Relaxed structures from a DFT study of interstitial C near the interface of Al2O3 on 4H-SiC(0001)

They can include metastable forms and reference structures, such as a clean host or a free molecule. Learned potentials proposed many of the starting structures, and made any amorphous part.

A periodic cell (Al50C76H4O81Si75, charge -2, net moment 2 μB), relaxed in r2SCAN:
286
Lattice="11.0974 0 0 -0.4268 11.0892 0 0.2194 0.2714 24.2736" pbc="T T T"
C 8.152 0.936 0.134
C 6.513 6.813 0.073
C 10.334 3.2 0.247
C 7.315 3.884 0.179
C 0.382 8.334 0.173
C 8.63 9.06 0.234
C 5.558 9.793 0.215
C 0.072 0.217 0.287
C 5.148 1.638 0.296
C 1.318 5.378 0.346
C 2.566 10.594 0.333
C 2.175 2.445 0.437
C 9.443 6.104 0.411
Si 5.557 3.438 0.686
Si 6.84 8.512 0.727
Si 6.45 0.402 0.825
Si 8.589 2.671 0.786
Si 7.673 5.605 0.84
Si 1.739 7.174 0.754
Si 3.877 9.281 0.832
Si 8.986 10.812 0.813
Si 0.445 1.965 0.938
Si 2.714 4.225 0.901
Si 9.871 7.831 0.948
Si 0.857 10.002 0.891
Si 3.472 1.193 0.988
Si 10.716 4.887 1.031
C 4.41 6.104 1.63
C 6.453 0.425 2.734
C 8.584 2.646 2.724
C 5.573 3.408 2.689
C 1.752 7.086 2.729
C 6.883 8.551 2.694
C 3.881 9.282 2.748
C 9.015 10.791 2.729
C 3.465 1.167 2.835
C 0.467 1.909 2.811
C 2.624 4.131 2.808
C 7.709 5.593 2.765
C 9.859 7.826 2.817
C 0.898 10.029 2.782
C 10.718 4.864 2.867
C 4.743 6.341 2.972
Si 6.862 2.164 3.336
Si 7.304 10.274 3.348
Si 1.748 0.664 3.413
Si 9.845 1.42 3.393
Si 3.907 2.911 3.416
Si 0.918 3.629 3.436
Si 8.988 4.365 3.406
Si 6.038 5.076 3.437
Si 2.998 5.857 3.447
Si 0.059 6.607 3.422
Si 8.136 7.318 3.386
Si 5.186 8.096 3.41
Si 2.184 8.787 3.395
Si 10.282 9.553 3.399
Si 4.326 11.005 3.388
C 1.754 0.661 5.301
C 9.855 1.409 5.294
C 6.867 2.145 5.266
C 3.899 2.892 5.319
C 0.912 3.62 5.326
C 9.007 4.358 5.309
C 6.032 5.083 5.331
C 3.011 5.838 5.348
C 0.051 6.587 5.316
C 8.146 7.314 5.295
C 5.177 8.063 5.311
C 2.184 8.787 5.301
C 10.285 9.546 5.292
C 7.303 10.268 5.264
C 4.317 11.006 5.289
Si 6.451 0.411 5.894
Si 3.466 1.157 5.913
Si 0.475 1.892 5.918
Si 8.567 2.635 5.915
Si 5.606 3.371 5.942
Si 10.723 4.856 5.931
Si 7.732 5.589 5.937
Si 4.741 6.324 5.933
Si 9.855 7.815 5.911
Si 6.877 8.55 5.923
Si 3.893 9.284 5.924
Si 0.901 10.022 5.909
Si 9.001 10.77 5.904
Si 2.613 4.115 5.958
Si 1.75 7.069 5.954
C 6.445 0.402 7.792
C 3.465 1.15 7.803
C 0.483 1.886 7.803
C 8.569 2.626 7.812
C 5.608 3.368 7.836
C 10.73 4.847 7.825
C 7.742 5.588 7.824
C 4.748 6.314 7.832
C 1.755 7.058 7.841
C 9.861 7.809 7.793
C 6.874 8.54 7.812
C 3.891 9.278 7.814
C 0.902 10.015 7.79
C 9.002 10.762 7.791
C 2.619 4.104 7.855
Si 11.144 0.156 8.406
Si 8.14 0.891 8.43
Si 5.177 1.639 8.437
Si 10.288 3.111 8.416
Si 9.448 6.088 8.448
Si 0.467 8.292 8.433
Si 8.579 9.034 8.432
Si 2.608 10.512 8.422
Si 2.191 2.378 8.454
Si 7.308 3.875 8.477
Si 4.33 4.588 8.493
Si 1.34 5.331 8.494
Si 6.459 6.81 8.461
Si 3.47 7.551 8.455
Si 5.599 9.768 8.454
C 11.142 0.145 10.286
C 8.125 0.875 10.334
C 5.174 1.633 10.309
C 10.285 3.093 10.287
C 9.469 6.094 10.325
C 6.467 6.796 10.343
C 3.47 7.544 10.34
C 0.47 8.293 10.309
C 8.576 9.033 10.31
C 2.606 10.508 10.307
C 2.196 2.37 10.369
C 7.323 3.878 10.401
C 4.336 4.567 10.417
C 1.349 5.318 10.429
C 5.595 9.756 10.367
Si 3.482 1.126 10.927
Si 0.466 1.865 10.892
Si 8.586 2.595 10.874
Si 9.868 7.821 10.943
Si 3.882 9.266 10.932
Si 0.896 10.016 10.897
Si 9.005 10.745 10.899
Si 6.408 0.39 10.988
Si 5.625 3.323 11.032
Si 2.634 4.074 11.037
Si 10.702 4.818 10.956
Si 7.785 5.63 11.032
Si 4.765 6.321 10.979
Si 1.754 7.081 10.975
Si 6.88 8.514 10.996
H 0.442 1.817 12.372
O 8.554 2.485 12.546
O 10.579 4.646 12.533
H 4.749 6.336 12.464
O 9.118 10.792 12.543
O 6.23 0.464 12.632
O 3.571 1.092 12.584
O 1.786 7.253 12.586
O 9.772 7.976 12.594
O 6.935 8.383 12.594
O 3.752 9.37 12.58
O 0.878 9.933 12.552
O 5.679 3.129 12.674
O 2.752 3.934 12.731
O 7.981 5.798 12.655
Al 8.111 7.466 13.542
Al 2.044 8.768 13.465
Al 7.005 2.334 13.617
Al 4.321 10.909 13.604
Al 9.383 4.069 13.67
Al 10.15 9.494 13.667
Al 9.582 1.048 13.799
Al 3.562 2.433 13.85
Al 2.691 5.037 14.204
O 10.288 2.61 14.298
O 7.736 3.75 14.542
O 10.463 11.144 14.504
O 7.947 1.005 14.567
O 8.725 8.911 14.602
O 2.785 10.123 14.598
O 4.765 1.408 14.74
O 2.039 1.63 14.718
O 3.091 6.632 14.743
O 0.553 8.918 14.691
Al 1.101 10.922 14.88
O 3.854 3.884 14.97
O 1.228 4.372 15.033
O 9.739 5.261 14.979
O 5.31 10.131 15.046
Al 0.688 2.666 15.174
O 7.631 6.824 15.219
Al 7.932 5.117 15.668
Al 6.688 11.071 15.709
Al 0.096 5.428 15.923
Al 3.959 9.396 16.015
Al 8.219 8.348 16.21
O 0.963 6.824 16.434
Al 2.891 6.959 16.438
Al 4.69 1.208 16.507
Al 0.477 8.558 16.502
Al 4.41 4.131 16.63
O 2.377 8.688 16.706
O 0.813 10.609 16.653
O 6.422 1.269 16.819
O 0.11 2.224 16.807
O 6.204 4.247 16.779
O 4.6 7.803 16.815
O 7.428 9.943 16.852
O 9.818 8.503 17.07
O 3.677 10.779 17.111
O 8.849 4.941 17.228
O 3.228 5.346 17.294
O 4.119 2.562 17.499
Al 6.899 2.81 17.648
O 0.258 4.673 17.572
Al 0.584 0.793 17.73
Al 10.044 3.465 17.738
O 7.386 7.363 17.704
O 8.601 2.439 17.879
Al 2.141 10.133 17.934
Al 5.698 7.613 18.183
Al 8.688 6.322 18.317
Al 1.824 4.982 18.374
O 2.185 0.761 18.598
Al 7.174 10.149 18.613
O 9.926 11.171 18.646
O 0.69 8.999 18.655
Al 10.003 9 18.912
O 5.678 9.267 18.943
O 2.184 3.38 19.109
Al 3.433 1.974 19.205
O 7.568 0.679 19.348
Al 9.253 1.351 19.319
O 10.48 2.705 19.346
O 9.9 7.138 19.281
O 3.003 9.282 19.258
O 6.258 3.227 19.352
O 1.679 6.335 19.488
O 5.391 6.322 19.495
O 8.317 9.259 19.543
O 4.899 0.82 19.601
O 8.264 5.331 19.692
Al 4.391 10.136 19.805
Al 6.604 4.915 19.957
Al 1.717 8.218 19.971
Al 0.89 2.855 20.183
Al 6.382 1.632 20.377
Al 9.605 6.209 20.833
O 1.12 1.27 20.941
Al 4.28 6.443 20.956
O 10.232 9.541 20.967
O 9.425 0.929 21.226
O 3.539 2.247 21.167
O 0.722 4.233 21.205
O 3.348 4.992 21.221
Al 1.646 5.875 21.344
O 2.825 7.423 21.272
Al 8.511 9.015 21.348
O 1.433 9.304 21.55
O 4.336 9.688 21.496
Al 10.531 11.225 21.512
O 7.492 2.731 21.599
O 0.091 6.958 21.567
O 8.487 7.26 21.627
O 6.625 5.27 21.679
O 6.625 0.521 21.834
O 6.862 8.965 21.913
O 9.435 4.794 22.036
Al 2.362 1.164 22.253
O 5.095 7.058 22.33
Al 8.134 1.289 22.424
Al 3.656 3.692 22.354
Al 6.871 7.141 22.372
Al 0.016 8.594 22.442
Al 2.973 8.973 22.416
Al 7.785 4.231 22.49
Al 5.704 10.082 22.527
Al 10.967 4.284 22.767
O 0.581 0.52 23.104
O 9.304 9.36 23.074
O 2.819 10.914 23.104
O 2.405 2.673 23.222
O 1.318 5.361 23.183
H 5.309 1.806 23.477
H 9.695 6.408 23.595
C 4.435 4.67 23.997
Si 4.833 6.635 24.108
C 3.493 8.063 24.173

A periodic cell (Al50C76H4O81Si75, charge -2), relaxed in r2SCAN:
286
Lattice="11.0974 0 0 -0.4268 11.0892 0 0.2194 0.2714 24.2736" pbc="T T T"
C 8.165 0.938 0.134
C 6.539 6.818 0.071
C 7.342 3.882 0.177
C 0.398 8.345 0.177
C 8.65 9.071 0.231
C 5.57 9.794 0.216
C 0.092 0.238 0.295
C 5.16 1.632 0.292
C 10.35 3.203 0.252
C 2.577 10.613 0.342
C 1.316 5.392 0.35
C 9.46 6.108 0.411
C 2.211 2.501 0.478
Si 5.592 3.415 0.675
Si 6.861 8.517 0.718
Si 6.463 0.401 0.823
Si 8.61 2.67 0.786
Si 7.694 5.608 0.83
Si 1.738 7.172 0.773
Si 3.887 9.305 0.844
Si 9.004 10.822 0.814
Si 0.476 1.988 0.95
Si 9.884 7.836 0.947
Si 0.867 10.013 0.897
Si 3.478 1.216 1
Si 2.773 4.347 0.972
Si 10.728 4.888 1.037
C 4.127 6.051 1.545
C 6.451 0.42 2.732
C 8.581 2.642 2.723
C 5.565 3.399 2.677
C 1.726 7.081 2.747
C 6.888 8.549 2.679
C 9.013 10.787 2.729
C 3.466 1.156 2.845
C 0.459 1.902 2.82
C 7.701 5.593 2.752
C 9.854 7.825 2.816
C 3.88 9.272 2.751
C 0.896 10.027 2.786
C 2.591 4.1 2.862
C 10.708 4.858 2.874
C 4.662 6.303 2.853
Si 6.858 2.16 3.333
Si 7.3 10.27 3.344
Si 1.744 0.661 3.419
Si 9.839 1.414 3.394
Si 3.89 2.9 3.426
Si 8.978 4.36 3.404
Si 6.016 5.079 3.383
Si 0.043 6.602 3.43
Si 8.133 7.316 3.375
Si 5.189 8.059 3.352
Si 2.173 8.778 3.399
Si 10.278 9.55 3.4
Si 4.325 10.996 3.393
Si 0.899 3.614 3.457
Si 2.968 5.829 3.45
C 1.743 0.656 5.306
C 9.841 1.402 5.296
C 6.854 2.142 5.261
C 3.885 2.884 5.326
C 0.886 3.611 5.342
C 8.987 4.354 5.306
C 5.999 5.091 5.285
C 0.031 6.581 5.322
C 8.134 7.31 5.283
C 5.157 8.037 5.266
C 2.17 8.78 5.302
C 10.274 9.541 5.292
C 7.29 10.26 5.259
C 4.309 10.997 5.29
C 2.982 5.831 5.355
Si 6.441 0.406 5.892
Si 3.456 1.149 5.916
Si 0.459 1.884 5.925
Si 8.554 2.63 5.914
Si 5.589 3.371 5.928
Si 10.703 4.851 5.936
Si 7.708 5.588 5.918
Si 4.712 6.315 5.918
Si 9.841 7.81 5.91
Si 6.858 8.537 5.903
Si 3.882 9.271 5.908
Si 0.89 10.017 5.911
Si 8.988 10.763 5.903
Si 2.592 4.109 5.961
Si 1.731 7.062 5.958
C 6.435 0.398 7.788
C 3.454 1.144 7.804
C 0.469 1.878 7.808
C 8.557 2.622 7.811
C 5.598 3.368 7.825
C 10.713 4.843 7.828
C 7.722 5.583 7.809
C 4.733 6.308 7.821
C 1.739 7.054 7.844
C 9.845 7.805 7.792
C 6.856 8.534 7.797
C 3.882 9.269 7.801
C 0.89 10.008 7.791
C 8.989 10.757 7.79
C 2.605 4.097 7.858
Si 11.132 0.149 8.408
Si 8.129 0.887 8.428
Si 5.167 1.637 8.431
Si 10.276 3.106 8.417
Si 9.43 6.084 8.443
Si 3.456 7.544 8.449
Si 0.453 8.287 8.434
Si 8.562 9.029 8.426
Si 5.586 9.763 8.446
Si 2.599 10.504 8.418
Si 2.179 2.372 8.456
Si 7.295 3.872 8.471
Si 4.316 4.583 8.488
Si 1.326 5.326 8.495
Si 6.442 6.805 8.452
C 11.131 0.14 10.286
C 8.116 0.872 10.333
C 5.165 1.631 10.305
C 10.275 3.088 10.287
C 9.454 6.09 10.321
C 6.455 6.794 10.335
C 3.459 7.539 10.335
C 0.458 8.289 10.31
C 8.562 9.029 10.305
C 2.597 10.502 10.304
C 2.186 2.365 10.372
C 7.312 3.876 10.398
C 4.326 4.563 10.413
C 1.338 5.314 10.43
C 5.584 9.752 10.36
Si 3.474 1.121 10.925
Si 0.456 1.86 10.891
Si 8.576 2.593 10.873
Si 9.855 7.818 10.939
Si 3.873 9.261 10.928
Si 0.886 10.01 10.895
Si 8.994 10.741 10.897
Si 6.398 0.386 10.982
Si 5.617 3.32 11.029
Si 2.625 4.071 11.036
Si 10.69 4.815 10.952
Si 7.772 5.629 11.029
Si 4.754 6.317 10.973
Si 1.743 7.077 10.974
Si 6.868 8.51 10.992
H 0.431 1.812 12.371
O 8.549 2.485 12.546
O 10.569 4.648 12.53
H 4.74 6.333 12.459
O 9.113 10.789 12.541
O 6.224 0.456 12.626
O 3.569 1.089 12.583
O 1.782 7.251 12.585
O 9.763 7.975 12.591
O 6.925 8.384 12.591
O 3.746 9.366 12.576
O 0.872 9.928 12.551
O 5.674 3.125 12.673
O 2.751 3.934 12.731
O 7.967 5.803 12.652
Al 8.104 7.469 13.539
Al 2.044 8.767 13.462
Al 7.003 2.338 13.618
Al 4.32 10.906 13.602
Al 9.385 4.065 13.672
Al 10.151 9.493 13.664
Al 9.582 1.045 13.796
Al 3.566 2.433 13.848
Al 2.694 5.038 14.204
O 10.29 2.607 14.297
O 7.738 3.753 14.543
O 10.465 11.143 14.502
O 7.946 1.007 14.564
O 8.723 8.915 14.599
O 2.787 10.124 14.598
O 4.768 1.408 14.74
O 2.042 1.631 14.716
O 3.095 6.633 14.744
O 0.556 8.918 14.692
Al 1.103 10.923 14.88
O 3.859 3.885 14.97
O 1.231 4.373 15.035
O 9.746 5.257 14.981
O 5.312 10.132 15.045
Al 0.691 2.668 15.172
O 7.638 6.826 15.22
Al 7.942 5.119 15.67
Al 6.69 11.072 15.708
Al 0.102 5.428 15.929
Al 3.963 9.399 16.016
Al 8.226 8.353 16.21
O 0.969 6.826 16.437
Al 2.898 6.961 16.439
Al 4.696 1.21 16.508
Al 0.485 8.56 16.501
Al 4.418 4.132 16.63
O 2.383 8.69 16.709
O 0.821 10.614 16.656
O 6.428 1.272 16.821
O 0.117 2.23 16.808
O 6.212 4.25 16.781
O 4.607 7.807 16.819
O 7.433 9.947 16.854
O 9.827 8.511 17.069
O 3.684 10.782 17.114
O 8.863 4.948 17.23
O 3.238 5.349 17.296
O 4.128 2.565 17.502
O 0.272 4.677 17.582
Al 0.596 0.801 17.731
Al 6.906 2.812 17.651
Al 10.056 3.47 17.744
O 7.394 7.368 17.707
O 8.61 2.447 17.887
Al 2.149 10.135 17.941
Al 5.705 7.62 18.187
Al 8.699 6.33 18.319
Al 1.839 4.989 18.382
O 2.196 0.768 18.603
Al 7.184 10.155 18.615
O 9.938 11.177 18.645
O 0.703 9.003 18.662
Al 10.017 9.01 18.91
O 5.688 9.273 18.95
O 2.205 3.389 19.122
Al 3.446 1.98 19.214
Al 9.266 1.355 19.324
O 10.497 2.706 19.349
O 9.915 7.144 19.278
O 3.014 9.284 19.267
O 7.579 0.685 19.352
O 6.266 3.234 19.356
O 1.709 6.34 19.503
O 5.399 6.332 19.504
O 8.332 9.268 19.542
O 4.907 0.824 19.61
O 8.275 5.338 19.693
Al 4.4 10.139 19.815
Al 6.615 4.923 19.959
Al 1.727 8.222 19.986
Al 0.905 2.865 20.189
Al 6.391 1.64 20.381
Al 9.626 6.218 20.831
O 1.149 1.287 20.953
Al 4.298 6.457 20.972
O 10.252 9.556 20.965
O 9.445 0.935 21.23
O 3.571 2.266 21.192
O 0.736 4.243 21.209
O 3.374 5.006 21.256
O 2.84 7.431 21.298
Al 8.533 9.03 21.345
Al 1.664 5.88 21.362
O 4.349 9.69 21.508
Al 10.557 11.238 21.519
O 7.509 2.738 21.597
O 0.111 6.973 21.562
O 8.511 7.275 21.622
O 1.449 9.313 21.562
O 6.641 5.282 21.681
O 6.638 0.53 21.838
O 6.887 8.98 21.916
O 9.452 4.805 22.035
Al 2.385 1.194 22.277
O 5.122 7.085 22.338
Al 8.15 1.296 22.425
Al 3.686 3.71 22.389
Al 6.902 7.155 22.371
Al 0.029 8.604 22.448
Al 2.985 8.982 22.433
Al 7.803 4.238 22.488
Al 5.722 10.091 22.53
Al 10.98 4.289 22.774
O 0.603 0.543 23.112
O 9.328 9.37 23.072
O 2.832 10.92 23.113
O 1.321 5.368 23.189
O 2.444 2.703 23.255
H 5.313 1.794 23.474
H 9.716 6.41 23.594
C 4.505 4.692 24.018
Si 4.897 6.65 24.104
C 3.513 8.065 24.222

A periodic cell (Al50C76H4O81Si75, charge -4), relaxed in r2SCAN:
286
Lattice="11.0974 0 0 -0.4268 11.0892 0 0.2194 0.2714 24.2736" pbc="T T T"
C 6.55 6.87 0.027
C 8.161 0.978 0.145
C 7.306 3.945 0.213
C 0.42 8.362 0.184
C 8.672 9.101 0.229
C 5.573 9.852 0.224
C 0.1 0.261 0.313
C 10.341 3.228 0.264
C 1.37 5.396 0.345
C 2.592 10.628 0.347
C 5.166 1.766 0.366
C 9.479 6.133 0.428
C 2.232 2.525 0.458
Si 6.862 8.55 0.697
Si 6.439 0.482 0.841
Si 8.574 2.721 0.804
Si 5.456 3.722 0.771
Si 7.687 5.649 0.838
Si 1.774 7.18 0.754
Si 3.898 9.305 0.832
Si 9.003 10.855 0.82
Si 0.496 2.024 0.949
Si 2.933 4.388 0.914
Si 0.885 10.032 0.902
Si 3.502 1.251 0.995
Si 10.766 4.907 1.042
Si 9.904 7.856 0.952
C 4.49 5.525 1.49
C 8.582 2.643 2.746
C 1.763 7.067 2.732
C 6.888 8.536 2.675
C 3.889 9.268 2.745
C 9.013 10.786 2.737
C 6.461 0.415 2.755
C 0.464 1.902 2.826
C 5.598 3.352 2.817
C 7.704 5.592 2.772
C 4.704 6.214 2.849
C 9.869 7.826 2.825
C 0.904 10.025 2.795
C 3.47 1.157 2.855
C 2.586 4.088 2.88
C 10.721 4.858 2.883
Si 5.165 7.982 3.302
Si 7.294 10.254 3.34
Si 1.757 0.664 3.416
Si 9.845 1.416 3.393
Si 6.862 2.144 3.378
Si 8.983 4.364 3.405
Si 6.018 5.05 3.436
Si 3.008 5.807 3.444
Si 0.07 6.596 3.42
Si 8.137 7.308 3.374
Si 2.192 8.77 3.384
Si 10.286 9.55 3.399
Si 4.332 10.991 3.387
Si 3.905 2.901 3.451
Si 0.918 3.614 3.463
C 1.753 0.648 5.315
C 9.854 1.391 5.306
C 6.882 2.112 5.311
C 9.004 4.344 5.322
C 0.052 6.573 5.324
C 8.149 7.298 5.294
C 5.168 8.013 5.258
C 2.182 8.77 5.301
C 10.285 9.533 5.299
C 7.3 10.242 5.268
C 4.32 10.984 5.299
C 3.894 2.868 5.363
C 0.892 3.6 5.361
C 6.035 5.067 5.352
C 3.009 5.82 5.362
Si 6.454 0.387 5.902
Si 3.468 1.137 5.922
Si 0.47 1.876 5.927
Si 8.571 2.617 5.926
Si 5.61 3.351 5.945
Si 10.717 4.84 5.938
Si 7.726 5.573 5.936
Si 4.739 6.296 5.922
Si 9.854 7.8 5.906
Si 6.863 8.519 5.894
Si 3.9 9.251 5.896
Si 0.904 10.007 5.905
Si 8.996 10.752 5.901
Si 2.605 4.096 5.962
Si 1.754 7.049 5.951
C 6.443 0.379 7.807
C 3.464 1.129 7.82
C 0.48 1.866 7.819
C 8.573 2.612 7.831
C 10.726 4.835 7.841
C 7.742 5.573 7.835
C 4.744 6.296 7.839
C 1.752 7.043 7.849
C 9.858 7.793 7.798
C 6.865 8.519 7.804
C 3.893 9.253 7.806
C 0.901 9.997 7.796
C 8.998 10.745 7.797
C 5.609 3.35 7.853
C 2.614 4.088 7.872
Si 11.141 0.137 8.408
Si 8.138 0.875 8.432
Si 5.176 1.622 8.442
Si 10.289 3.097 8.425
Si 0.465 8.276 8.432
Si 8.57 9.016 8.424
Si 2.61 10.489 8.419
Si 2.19 2.361 8.459
Si 7.307 3.861 8.481
Si 4.327 4.571 8.495
Si 1.338 5.317 8.498
Si 9.444 6.074 8.453
Si 6.454 6.791 8.459
Si 3.468 7.531 8.453
Si 5.595 9.746 8.451
C 11.137 0.129 10.292
C 8.122 0.86 10.342
C 5.172 1.618 10.319
C 10.284 3.079 10.3
C 9.466 6.081 10.335
C 6.464 6.781 10.349
C 3.466 7.529 10.347
C 0.466 8.279 10.315
C 8.569 9.018 10.311
C 2.604 10.49 10.312
C 2.193 2.355 10.382
C 7.321 3.864 10.414
C 4.333 4.552 10.427
C 1.347 5.306 10.441
C 5.591 9.738 10.372
Si 3.479 1.11 10.93
Si 0.463 1.849 10.897
Si 8.584 2.581 10.877
Si 9.864 7.809 10.945
Si 3.879 9.251 10.936
Si 0.892 10.001 10.895
Si 8.999 10.729 10.899
Si 6.404 0.373 10.991
Si 5.622 3.309 11.036
Si 2.631 4.061 11.042
Si 10.7 4.806 10.961
Si 7.783 5.617 11.037
Si 4.761 6.306 10.982
Si 1.75 7.07 10.981
Si 6.875 8.498 10.998
H 0.434 1.795 12.378
O 10.578 4.64 12.54
H 4.746 6.324 12.468
O 9.11 10.781 12.546
O 6.223 0.447 12.637
O 3.567 1.082 12.591
O 8.552 2.468 12.553
O 1.782 7.249 12.595
O 9.767 7.97 12.599
O 6.933 8.371 12.598
O 3.747 9.36 12.586
O 0.872 9.927 12.552
O 5.675 3.118 12.683
O 2.748 3.925 12.74
O 7.983 5.787 12.663
Al 8.11 7.46 13.548
Al 2.037 8.77 13.466
Al 7.003 2.332 13.622
Al 4.312 10.904 13.609
Al 9.376 4.077 13.675
Al 10.143 9.494 13.669
Al 9.574 1.052 13.791
Al 3.555 2.429 13.854
Al 2.685 5.033 14.211
O 10.278 2.614 14.305
O 7.732 3.75 14.542
O 10.456 11.148 14.5
O 7.941 1.004 14.569
O 8.721 8.907 14.605
O 2.778 10.125 14.598
O 4.753 1.404 14.747
O 2.028 1.633 14.716
O 0.548 8.925 14.695
O 3.095 6.624 14.752
Al 1.093 10.922 14.883
O 3.845 3.88 14.977
O 1.216 4.377 15.035
O 9.73 5.272 14.976
O 5.304 10.128 15.048
Al 0.679 2.671 15.181
O 7.617 6.825 15.218
Al 7.913 5.118 15.675
Al 6.676 11.077 15.715
Al 0.084 5.434 15.928
Al 3.956 9.395 16.024
Al 8.214 8.356 16.22
O 0.954 6.833 16.418
Al 2.883 6.959 16.447
Al 4.678 1.215 16.518
Al 0.473 8.567 16.514
Al 4.398 4.136 16.642
O 2.375 8.69 16.704
O 0.809 10.618 16.651
O 6.412 1.278 16.816
O 0.109 2.234 16.811
O 6.196 4.247 16.761
O 4.597 7.805 16.82
O 7.421 9.954 16.852
O 9.816 8.518 17.066
O 3.667 10.783 17.106
O 8.839 4.956 17.223
O 3.209 5.347 17.298
O 4.103 2.57 17.502
O 0.243 4.688 17.572
Al 0.581 0.803 17.735
Al 6.893 2.818 17.652
O 7.388 7.377 17.701
Al 10.034 3.477 17.752
O 8.594 2.447 17.864
Al 2.136 10.134 17.945
Al 5.695 7.614 18.198
Al 8.694 6.338 18.321
Al 1.808 4.993 18.397
O 2.176 0.754 18.599
O 0.697 9.012 18.645
Al 7.168 10.165 18.619
O 9.911 11.191 18.628
Al 10.012 9.02 18.924
O 5.675 9.277 18.94
O 2.13 3.366 19.08
Al 3.403 1.973 19.22
O 7.556 0.699 19.347
Al 9.244 1.358 19.334
O 6.259 3.248 19.341
O 9.903 7.16 19.273
O 3.01 9.288 19.259
O 10.457 2.717 19.355
O 5.397 6.302 19.459
O 1.635 6.373 19.465
O 8.328 9.289 19.53
O 4.901 0.837 19.581
O 8.29 5.33 19.681
Al 4.391 10.153 19.817
Al 6.625 4.934 19.963
Al 1.723 8.222 19.99
Al 0.868 2.864 20.205
Al 6.372 1.669 20.384
Al 9.601 6.238 20.846
O 10.264 9.58 20.939
O 1.082 1.277 20.951
Al 4.31 6.407 20.981
O 3.464 2.231 21.11
O 3.296 4.978 21.064
O 9.392 0.928 21.237
O 0.685 4.258 21.201
Al 1.643 5.887 21.341
O 2.833 7.401 21.273
Al 8.545 9.08 21.345
O 4.337 9.742 21.504
O 7.508 2.796 21.585
O 0.089 6.99 21.56
O 8.481 7.328 21.576
O 1.469 9.293 21.565
Al 10.504 11.248 21.556
O 6.642 5.351 21.655
O 6.586 0.608 21.851
O 6.918 9.106 21.92
O 9.415 4.85 22.062
O 5.136 7.236 22.214
Al 2.334 1.171 22.285
Al 3.615 3.702 22.255
Al 6.88 7.239 22.349
Al 8.109 1.354 22.445
Al 3.025 8.932 22.433
Al 7.74 4.293 22.531
Al 0.048 8.613 22.463
Al 5.701 10.152 22.542
Al 10.953 4.329 22.789
O 0.588 0.545 23.122
O 9.368 9.389 23.063
O 2.819 10.929 23.116
O 2.421 2.691 23.223
O 1.318 5.388 23.175
H 5.328 1.994 23.543
H 9.725 6.431 23.611
C 4.477 4.677 23.665
Si 4.891 6.577 24.121
C 3.558 8.05 24.212
